Simulation summary

## amorphous InGaZnO_x (In/Ga/Zn molar ratio 1/1/4), O atom (bonded to 1 Ga and 3 Zn; 3.95 Å from the defect) at interstitial H (charge -1; as a hydroxyl; nearest metals In at 2.5 Å, Zn at 2.7 Å, Zn at 2.7 Å, Zn at 2.7 Å and Zn at 2.7 Å)
HSE06 on r2SCAN geometries results
remark: such values missed their lab check; a learned potential made the glass; metals trap two of the electrons, and in HSE06 such forms are almost never as stable as charge +1; includes a lasting rearrangement of the glass
quadrupole coupling C_Q of ¹⁷O: 1.39 MHz

## amorphous In-Ga oxide (In:Ga = 1:1), O atom (bonded to 1 In and 2 Ga; 2.87 Å from the defect) at an O vacancy holding two H (charge 0; as two H on metals; the missing O was bonded to 2 In and 1 Ga; nearest metals Ga at 1.9 Å, In at 2.1 Å, In at 2.2 Å, Ga at 3.6 Å and In at 3.7 Å)
r²SCAN results
remark: such values missed their lab check; a learned potential made the glass
quadrupole coupling C_Q of ¹⁷O: 5.59 MHz
field-gradient asymmetry η: 0.22

## amorphous InGaZnO_x (In/Ga/Zn molar ratio 2/1/1), O atom (bonded to 1 In, 1 Ga and 2 Zn; to 3 In and 1 Ga without the defect; 3.79 Å from the defect) at an O vacancy holding one H (charge -1; as H on metal; the missing O was bonded to 3 In and 1 Zn; nearest metals In at 2.0 Å, In at 2.1 Å, Zn at 2.3 Å, In at 2.5 Å and Zn at 3.3 Å)
HSE06 on r2SCAN geometries results
remark: such values missed their lab check; a learned potential made the glass; it may ionize in a larger cell; metals trap two of the electrons, and in HSE06 such forms are almost never as stable as charge +1; includes a lasting rearrangement of the glass
quadrupole coupling C_Q of ¹⁷O: 2.78 MHz

## amorphous InGaZnO_x (In/Ga/Zn molar ratio 10/1/1), O atom (bonded to 3 In and 1 Zn; 3.34 Å from the defect) at interstitial H (charge -1; as H on metal; nearest metals In at 1.8 Å, In at 2.1 Å, In at 2.9 Å, In at 2.9 Å and In at 3.2 Å)
HSE06 on r2SCAN geometries results
remark: such values missed their lab check; a learned potential made the glass; usually not the lowest form at this charge
quadrupole coupling C_Q of ¹⁷O: 3.60 MHz

## amorphous In-Ga-Zn oxide (In:Ga:Zn = 4:2:3), O atom (bonded to 2 In and 2 Zn at 1.92 to 2.13 Å), defect-free, quenched sample 2
HSE06 on r2SCAN geometries results
remark: such values missed their lab check; a learned potential made the glass
quadrupole coupling C_Q of ¹⁷O: -0.91 MHz

## InGaZnO₄ quenched into the amorphous state at 270 K ps⁻¹, O atom (bonded to 3 In and 1 Zn at 2.06 to 2.19 Å), no defects, quench #3
LAK on r2SCAN geometries results
remark: such values missed their lab check; a learned potential made the glass
quadrupole coupling C_Q of ¹⁷O: 3.01 MHz

## amorphous InGaZnO_x (In/Ga/Zn molar ratio 3/1/1), O atom (bonded to 3 In; 3.01 Å from the defect) at an O vacancy holding two H (charge 0; as two H on metals; the missing O was bonded to 3 In; nearest metals In at 2.0 Å, In at 2.2 Å, In at 2.5 Å, Zn at 2.6 Å and In at 3.6 Å)
LAK on r2SCAN geometries results
remark: such values missed their lab check; a learned potential made the glass
quadrupole coupling C_Q of ¹⁷O: 4.28 MHz

## Ga-Zn-O in the amorphous phase (Ga:Zn at. ratio 2:1), O atom (bonded to 2 Ga and 2 Zn; to 2 Ga and 1 Zn without the defect; 3.64 Å from the defect) at an O vacancy holding one H (charge -1; as H on metal; the missing O was bonded to 2 Ga and 1 Zn; nearest metals Ga at 1.3 Å, Ga at 2.0 Å, Zn at 2.1 Å, Ga at 3.1 Å and Ga at 3.3 Å)
r²SCAN results
remark: such values missed their lab check; a learned potential made the glass; metals trap two of the electrons, and in HSE06 such forms are almost never as stable as charge +1
quadrupole coupling C_Q of ¹⁷O: 3.01 MHz
field-gradient asymmetry η: 0.32

## amorphous InGaZnO_x (In/Ga/Zn molar ratio 1/3/6), O atom (bonded to 1 Ga and 2 Zn; 3.01 Å from the defect) at an O vacancy (charge +2; the missing O was bonded to 1 Ga and 2 Zn; nearest metals Ga at 1.8 Å, Zn at 2.6 Å, Zn at 3.0 Å, Zn at 3.3 Å and Zn at 3.5 Å)
HSE06 on r2SCAN geometries results
remark: such values missed their lab check; a learned potential made the glass; includes a lasting rearrangement of the glass
quadrupole coupling C_Q of ¹⁷O: 5.43 MHz

## In-Zn-O in the amorphous phase (In:Zn at. ratio 2:1), O atom (bonded to 3 In and 1 Zn; 3.75 Å from the defect) at interstitial H (charge -1; as H on metal; nearest metals In at 1.8 Å, In at 1.9 Å, Zn at 2.9 Å, In at 3.0 Å and Zn at 3.4 Å)
r²SCAN results
remark: such values missed their lab check; a learned potential made the glass; usually not the lowest form at this charge
quadrupole coupling C_Q of ¹⁷O: 3.33 MHz
field-gradient asymmetry η: 0.61

## amorphous In₂O₃, O atom (bonded to 4 In; 3.11 Å from the defect) at interstitial H (charge -1; as a hydroxyl; nearest metals In at 2.7 Å, In at 2.7 Å, In at 2.8 Å, In at 3.0 Å and In at 3.1 Å)
LAK on r2SCAN geometries results
remark: such values missed their lab check; a learned potential made the glass; it may ionize in a larger cell; metals trap two of the electrons, and in HSE06 such forms are almost never as stable as charge +1
quadrupole coupling C_Q of ¹⁷O: -1.95 MHz

## amorphous InGaZnO_x (In/Ga/Zn molar ratio 5/1/6), O atom (bonded to 1 In and 3 Zn; 2.57 Å from the defect) at interstitial H (charge -1; as H on metal; nearest metals In at 1.9 Å, In at 1.9 Å, In at 2.8 Å, Zn at 3.0 Å and Zn at 3.2 Å)
HSE06 on r2SCAN geometries results
remark: such values missed their lab check; a learned potential made the glass; usually not the lowest form at this charge
quadrupole coupling C_Q of ¹⁷O: 2.09 MHz